compound, symmetry, system, functional, remark, result
InGaZnO₄ (amorphous), -, "O atom (neighbours Zn at 2.10 Å (which has 4 O), In at 2.11 Å (4 O), In at 2.28 Å (5 O), In at 2.42 Å (5 O); 2.45 Å from the defect) at an O vacancy (charge 0; the missing O was bonded to 3 In; nearest metals In at 1.7 Å, In at 1.8 Å, In at 2.1 Å, Zn at 3.1 Å and In at 3.2 Å)", DFT (r2SCAN), not checked against measurements; a learned potential made the glass; with the core hole its sign may differ, initial-state O 1s binding-energy shift (relative to its element's mean in the defect-free film) -0.33 eV; initial-state O 1s binding-energy shift (relative to the same atom without the defect) 0.61 eV
Ti₂AlN, No. 194, "shear displacement of 1/3[21̄1̄0] across the (011̄0) slip plane, between atomic planes 0.86 Å apart", DFT (r2SCAN), -, slip vector length 2.977 Å